Computed values

1. wurtzite-phase GaN (0001) layer between two grounded O-terminated RuO₂ (101) contacts, rutile RuO₂ strained onto a monodomain film 8 cation planes thick: r2SCAN+rVV10 (remark: this method missed its lab check; the electrode is strained by up to 5.2%; an electrode reconstructed; an interface reacted; includes any change in the interface's bonding) change in the electron barrier on polarization switching (pointing away from the electrode minus toward it) 0.80 eV, change in the electron barrier on polarization switching (pointing away from the electrode minus toward it, scaled to a thick film) 0.83 eV, effective screening length 0.027 Å
2. Si(100)-(2×1), with one OH and one H on each dimer, and every OH on the same side of the row, reaction O-H* + InMe3 → O-InMe2* + CH4 (first ligand exchange), 1.18 nm² cell: r2SCAN+rVV10 (remark: not checked against measurements) adsorption energy before reaction (negative if bound) -0.93 eV, reaction energy (from the separated reactants to the separated products) -1.80 eV, reaction energy (from the separated reactants to the adsorbed products, before desorption) -1.97 eV, desorption energy of the gaseous product 0.17 eV
3. 5-atom Mo cluster on bare Si0.5Ge0.5(100), with buckled dimers (p(2×2)), without surface reaction: r2SCAN+rVV10 (remark: this method missed its lab check; may include a change of the surface itself; an atom lies within the surface; rests on an intact structure that is metastable against reacting with the surface; the flat form isn't level) energy of the heaped or upright form less the flat-lying form -1.09 eV
4. amorphous SiO₂ with one OH group per six Si atoms (Si₃₆O₇₅H₆ model), one CO2 molecule, saddle point at a single cell's diffusion bottleneck, in an Si9O9 ring, centered 1.22 Å from the closest atom of the guest-free glass, closest contact d(C–O) = 2.44 Å: r2SCAN+rVV10 (remark: the glass is a bond-switching model; a lower path may be missing) harmonic wavenumber of the guest with the glass held still (7th highest mode) 180 cm-1, harmonic wavenumber of the guest with the glass held still (8th highest mode) 160 cm-1
5. anatase TiO2, (112) film at -3% biaxial strain, space group C2/c, the ideal anatase cell's axes a ≤ b, single domain at 0 K and fixed strain: r2SCAN+rVV10 with PBEsol's Born charges and ε∞ (remark: this method missed its lab check) permittivity between fields of ±1 MV/cm (normal to the film) 57.0, polarization induced by 1 MV/cm (normal to the film) 4.96 μC/cm², energy density stored at 1 MV/cm (normal to the film) 2.47 J/cm³
6. gas-phase reaction SnCl2(OH)2 → SnCl2(OH) + OH: r2SCAN-D4//PBE0-D3(BJ) (remark: not checked against measurements) bond dissociation enthalpy at 298 K 342.2 kJ/mol
7. single Ru adatom at a B step (with a triangular microfacet) of Ru(0001), with Zn in every third edge site: transition-state theory on r2SCAN+rVV10 with PBEsol's prefactor (remark: this method missed its lab check on barriers; the program warned about an electronic state; functionals disagree on its spin; the slab's magnetism may be an artefact; the added element's arrangement is assumed) rate per path of hopping along the step's foot (25 °C) 0.00069 s⁻¹, rate per path of hopping along the step's foot (100 °C) 0.83 s⁻¹, rate per path of hopping along the step's foot (250 °C) 2700 s⁻¹, rate per path of hopping along the step's foot (400 °C) 240000 s⁻¹
8. a-Al₂O₃ slab with 7.2 surface OH per nm², reaction O-H* + Ru(tmm)(CO)3 → O-Ru(CO)3(tmm·H)* (Ru(tmm)(CO)3 = tricarbonyl(trimethylenemethane)ruthenium) at a full inhibitor layer of acetylacetone (enol) (bound by Hacac + OH* → C5H7O2* + H2O; 3.6 per nm²), less one molecule per cell,, slab cell with a surface area of 1.11 nm²: HSE06-D3(BJ)//r2SCAN+rVV10 (remark: not checked against measurements; one patch of a glass that a learned potential made; the slab has a lower form) reaction energy (from the separated reactants to the adsorbed products) 0.51 eV